Calculated properties

Within SG4, the (112̄0) face of hexagonal MoZnN₂ (P6₃mc) (5.8 Å thin film) is found to have a density of states within about 0.2 eV of the Fermi level of 0.405 states/eV per atom.
tetragonal ZnAuYLa (P4mm) was studied in r²SCAN, where its density of states within about 0.2 eV of the Fermi level equals 0.756 states/eV per atom and its mean Fermi velocity equals 3.514 10⁵ m/s.
A 2D form of monoclinic Fe₂NbTe₃ (P2₁/m) (2 monolayers) was studied in LDA, where its density of states within about 0.2 eV of the Fermi level equals 0.554 states/eV per atom, its spin polarisation near the Fermi level equals -18.98 % and its largest spin moment on one atom equals 2.293 μB.
Within GGA-PBEsol, a (001) thin film of Al₂GaCa (with a thickness of about 11 Å, orientation given in the ordered crystal's own axes) (remark: doubtful) is found to have a density of states within about 0.2 eV of the Fermi level of 0.443 states/eV per atom.